{"compound": "tin at the coincidence-lattice interface of rhodium (111) with the (0001) face of β-phase Si3N4", "system": "solute at an Rh site, 1.1 Å from the interface plane, 1.56 nm² of interface per solute atom, matching 25:3 surface unit cells, rotated 30°, Si3N4 at 2% and 2% strain", "method": "r²SCAN", "remark": "not checked against measurements; an idealized interface, with no sites tried inside the Si3N4", "solute binding energy relative to a substitutional site in bulk Rh, negative if bound [eV]": -0.56}
{"compound": "Zr at the Σ3 (111)[1-10] symmetric tilt grain boundary in fcc Rh", "system": "one solute atom per 0.75 nm²", "method": "GGA-PBEsol", "remark": "the same calculation in r2SCAN missed its lab check", "ΔE_seg for the most stable segregation site, bulk Rh substitutional reference (negative = attractive) [eV]": -0.10}
{"compound": "In at the Rh/α-Al2O3 coincidence phase boundary, (111) plane of Rh against the Al-terminated (0001) plane of α-Al2O3", "system": "solute at the most compressed of the Rh sites, 0.75 nm² of interface per solute, matching 3:1 surface unit cells, rotated 30°, Al2O3 at -2.2% and -2.2% strain", "method": "r²SCAN", "remark": "not checked against measurements; an idealized interface, with no sites tried inside the Al2O3; the cell's two interfaces act on each other across the thin layer; a lower structure may exist; a lower, rearranged form isn't counted; the host has moments that may be an artifact", "solute binding energy relative to a substitutional site in bulk Rh, negative if bound [eV]": -0.19}
{"compound": "Ru at the coincidence interface between Rh(111) and bcc Ta(110)", "system": "one solute atom per 0.75 nm², with Ta strained -0.4% and -2.4% to fit a 6:5 surface-cell match at 19.5° rotation", "method": "GGA-PBEsol", "remark": "not checked against measurements; an idealized interface, with no sites tried inside the Ta", "ΔE_seg for the most stable segregation site, bulk Rh substitutional reference (negative = attractive) [eV]": 0.05}
{"compound": "Ni at the Rh(111)/TaN(0001) coincidence interface with Ta-terminated WC-type TaN", "system": "solute at an Rh site, 1.3 Å from the interface plane, 1.00 nm² of interface per solute atom, matching 16:13 surface unit cells, rotated 13.9°, TaN at 1.5% and 1.5% strain", "method": "r²SCAN", "remark": "not checked against measurements; an idealized interface, with no sites tried inside the TaN", "solute binding energy relative to a substitutional site in bulk Rh, negative if bound [eV]": -0.19}